Compound  System  Functional  Result
B-doped AlN in the planar-constrained layered hexagonal phase (16.7% overall cation substitution, dopants only in every other (0001) plane)  Al40B8N48 supercell, zero stress  r2SCAN+rVV10  mean Bader charge of Al 2.52 e; mean Bader charge of B 2.24 e; mean Bader charge of N -2.47 e
wurtzite AlN with compensating vacancies on 4.17% of the cation sites and compensating vacancies on 4.17% of the N sites  stress-free, Al46N46 cell  r2SCAN+rVV10  mean Bader charge of Al 2.50 e; mean Bader charge of N -2.50 e
orthorhombic antipolar Hf0.5Zr0.5O2 (space group No. 61, Pbca) containing aluminum on 6.25% of its cation sites and charge-balancing oxygen vacancies on 1.56% of its O sites  coherent with the (111) plane of the polar phase at 0% biaxial strain, in its own most stable orientation, one SQS supercell (Hf15Zr15Al2O63)  r2SCAN+rVV10  mean Bader charge of Al 2.59 e; mean Bader charge of Hf 2.73 e; mean Bader charge of Zr 2.68 e; mean Bader charge of O -1.37 e
AlN (wurtzite), Mg content 16.7% and Ta content 8.33% of cation sites  (0001) film, +2% biaxial strain, one Al36Mg8Ta4N48 SQS  r2SCAN+rVV10  mean Bader charge of Al 2.49 e; mean Bader charge of Mg 1.70 e; mean Bader charge of Ta 2.51 e; mean Bader charge of N -2.36 e
planar-constrained layered hexagonal phase of AlN with scandium occupying entire c-axis columns at a cation fraction of 41.7%  Al28Sc20N48 supercell, zero stress  r2SCAN+rVV10  mean Bader charge of Al 2.51 e; mean Bader charge of Sc 1.89 e; mean Bader charge of N -2.25 e
titanium-doped wurtzite Al0.67Sc0.33N (12.5% of the cation sites) with 4.17% compensating cation vacancies  relaxed lattice parameters and positions (zero stress), one Al24Sc16Ti6N48 SQS, no configurational averaging  r2SCAN+rVV10  mean Bader charge of Al 2.50 e; mean Bader charge of Sc 1.89 e; mean Bader charge of Ti 2.04 e; mean Bader charge of N -2.13 e
random wurtzite Al0.833Y0.167N alloy  -  r2SCAN  mean Bader charge of Al 2.49 e; mean Bader charge of Y 1.97 e; mean Bader charge of N -2.40 e
silicon-doped wurtzite Al0.75Sc0.25N (6.25% of the cation sites) with 2.08% compensating cation vacancies  relaxed lattice parameters and positions (zero stress), one Al32Sc12Si3N48 SQS, no configurational averaging  r2SCAN+rVV10  mean Bader charge of Al 2.50 e; mean Bader charge of Sc 1.89 e; mean Bader charge of Si 3.13 e; mean Bader charge of N -2.33 e